First-principles data

According to PET-OMat-S (machine-learned potential), LaTl5S4 (#12) has a G_VRH of 10.09 GPa, a Young's modulus (Voigt–Reuss–Hill average) of 24.14 GPa, a Poisson's ratio (Voigt–Reuss–Hill average) of 0.196, a longitudinal wave speed c_L in a polycrystal of 2.020 km s⁻¹, a transverse sound velocity v_t of the polycrystalline aggregate of 1.242 km s⁻¹ and a Debye temperature from elastic wave velocities of 127.6 K. According to AM05, Si at the Ge position (site 1 of 2) in Hf3Ge3N8 (#5) (on 1 of 6 sublattice sites) (remark: doubtful: it includes the strain energy of another functional's geometry) has a substitution energy E_sub of -1.82 eV. At the r2SCAN+D3(BJ) level, a 2D slab of Ta2Te3 (#11) (2-layer) shows an average distance from each atom to its closest neighbor of 2.766 Å, a distance between the outermost atomic planes of 11.25 Å and an average interlayer spacing of 7.174 Å. At the vdW-DF-cx level, Sn substituting for Zn in rock-salt ZnO (Fm-3m) (1 in 27) (remark: doubtful: it includes the strain energy of another functional's geometry) shows a substitution energy E_sub of 2.31 eV. According to DFT-HSE06, the (101) surface of Au8Al (#139) (10.8 Å thick film) (remark: doubtful: it includes the strain energy of another functional's geometry) has a surface formation energy of 0.98 J m⁻². According to DFT-HSE06, Ba4N2FBr (#166) has a calculated widest DOS gap near the Fermi level E_F of 1.950 eV and a calculated gap between the highest occupied and lowest unoccupied levels of 1.950 eV. According to DFT-HSE06, the (010) surface of Li2CdGeS4 (Pmn21) (13.6 Å film) has a calculated direct gap E_g,dir of 3.624 eV. Experimentally, bulk Li2CdGeS4 (Pmn21) has a band gap of 3.15 eV. At the r2SCAN+D3(BJ) level, the (100) surface of ordered Cd0.8Hg0.2O (#12) (4.8 Å thick film) shows an electron affinity of 4.37 eV. At the rMS-RPBEl level, NiPS (#29) shows a DOS near E_F (about ±0.4 eV) of 0.572 states/eV per atom. At the DFT (LDA) level, Fe at the Mn position (15-fold site) in Mn5Si3 (#193) (on 1 of 20 sublattice sites) shows a DOS near E_F (about ±0.4 eV) of 1.174 states/eV per atom. At the HISS level, neutral antisite Se on the S sublattice (site 2 of 2) in a sheet of ordered InTe0.125S0.25Se0.625 (cell size N_atoms = 32) (remark: doubtful) shows an electron affinity of 4.00 eV. According to HSE06+BSE, a sheet of TiS2I2 (P-1) (1 layer) has an E_B of the lowest-lying direct exciton of 0.995 eV and a lowest bright exciton energy of 1.042 eV. At the DFT-PBEsol level, SrPt4B (P6/mmm) shows a DOS near E_F (about ±0.4 eV) of 0.514 states/eV per atom. At the N12 level, a sheet of ScHCl (R-3m) (1 layer) shows a DOS near E_F (about ±0.2 eV) of 0.223 states/eV per atom. According to r2SCAN+SOC, a neutral W-on-Rh antisite in W3RhB3 (Cmcm) (42-atom cell) has a DOS near E_F (about ±0.4 eV) of 0.365 states/eV per atom. According to DFT-PBEsol, La3Co3Ni3As5P (#3) (dopants far apart) has a DOS near E_F (about ±0.4 eV) of 0.611 states/eV per atom. According to optB88-vdW, the (101) surface of LaSc2In3 (#123) (10.3 Å thick film) has a workfunction of 3.63 eV. According to DFT (LDA), a neutral Sb vacancy (4-fold site) in RbMg4Sb3 (R-3m) (32-atom cell) has a calculated widest DOS gap near the Fermi level E_F of 0.737 eV and a calculated gap between the highest occupied and lowest unoccupied levels of 0.000 eV. At the N12 level, K2TlFeO4 (#82) (remark: not the ground state) shows an E_f of -1.10 eV atom⁻¹. According to mBEEF, the (11-20) surface of CaYPd4Al2 (#187) (4.3 Å thick film) (remark: doubtful) has a DOS near E_F (about ±0.2 eV) of 0.557 states/eV per atom. According to DFT-PBEsol, the (010) surface of CoNi (#62) (7.9 Å thick film) has a DOS near E_F (about ±0.2 eV) of 1.150 states/eV per atom, a spin polarisation in the vicinity of the Fermi level of -74.53 % and a maximum local spin moment of 1.822 Bohr magnetons. According to DFT-PBEsol, the (100) surface of CuTa2O6 (#2) (3.6 Å thick film) (remark: not the ground state) has a maximum local spin moment of 0.600 Bohr magnetons. According to DFT-PBEsol, the (110) surface of WMn2Ga (Fm-3m) (4.1 Å film) has a magnetic moment of 0.76 μ_B/atom. According to DFT-HSE06, the (110) surface of BiSO3F (#11) (7.6 Å thick film) has an electron affinity of 2.53 eV.